Computed values

[r²SCAN] intermetallic LaMg4Ag (P-62m): volume = 24.4 Å3/atom
[r²SCAN] ZrCo5B2 (zirconium cobalt boride) (Immm): volume = 10.6 Å3/atom
[r2SCAN+rVV10] Tl3Bi2ScTe6 (thallium bismuth scandium telluride) (C2/m): volume = 33.6 Å3/atom
[r2SCAN+rVV10] SrAs2S4 (P1): volume = 25.5 Å3/atom
[r2SCAN+U] FeHfSbO6 (P4_2nm): volume = 11.6 Å3/atom
[r²SCAN] Cs2RbSmF6 (cesium rubidium samarium fluoride) (P2_1/c): volume = 23.1 Å3/atom
[r²SCAN] intermetallic BaPt6Al12 (R-3m): volume = 17.4 Å3/atom
[r2SCAN+rVV10] K2Na4BiSb (potassium sodium bismuth antimonide) (P-6m2): volume = 34.7 Å3/atom
[r²SCAN] ordered Cs0.5K0.5H2 (P1): volume = 21.9 Å3/atom
[r²SCAN] Hf3Zr3TiN8 (hafnium zirconium titanium nitride) (R-3m): volume = 12.1 Å3/atom
[r2SCAN+U] Na2VCl6 (sodium vanadium chloride) (P2_1/c): volume = 23.4 Å3/atom
[r²SCAN] Zr4InPN2 (P-6m2): volume = 16.4 Å3/atom
[r²SCAN] intermetallic MgZrCu3 (Cmcm): volume = 15.4 Å3/atom
[r²SCAN] KTbCu2F8 (potassium terbium copper fluoride) (I422): volume = 13.6 Å3/atom
[r²SCAN] Ir3InB (iridium indium boride) (Pm-3m): volume = 14.2 Å3/atom
[r2SCAN+rVV10] FrAuBr3 (francium gold bromide) (I4/mmm): volume = 33.8 Å3/atom
[r²SCAN] La2MgIr5B2 (lanthanum magnesium iridium boride) (P4/mbm): volume = 15.8 Å3/atom
[r²SCAN] EuNiGe (P21/c): volume = 20.3 Å3/atom
[r²SCAN] intermetallic La3Rh3Ga2 (Cmcm): volume = 22.2 Å3/atom
[r²SCAN] intermetallic CaZn3Ga (I4mm): volume = 18.7 Å3/atom
[r²SCAN] SrAu4ZnIn (I-4m2): volume = 20.2 Å3/atom
[r²SCAN] AuScO2 (gold scandium oxide) (P6_3/mmc): volume = 13.8 Å3/atom
[r²SCAN] intermetallic Sr2NiRuGa6 (C2/m): volume = 20.4 Å3/atom
[r2SCAN+rVV10] AuO (gold oxide) (P2_1/c): volume = 14.5 Å3/atom
[r2SCAN+U] KCe2I6 (potassium cerium iodide) (P-31m): volume = 49.9 Å3/atom
[r2SCAN+rVV10] RbCuI2Br6 (P-1): volume = 34.6 Å3/atom
[r²SCAN] RuRh2Au (P4/mmm): volume = 14.6 Å3/atom
[r²SCAN] Na2CeTeO6 (R-3): volume = 13.2 Å3/atom
[r²SCAN] LiLa2PuS5 (lithium lanthanum plutonium sulfide) (Cmc2_1): volume = 22.9 Å3/atom
[r2SCAN+rVV10] Zr3NbTe8 (zirconium niobium telluride) (R-3m): volume = 30.7 Å3/atom
[r²SCAN] NaAg2CuCl6 (sodium silver copper chloride) (P1): volume = 23.1 Å3/atom
[r2SCAN+rVV10] CsMg3ZnAs3 (Pmm2): volume = 25.5 Å3/atom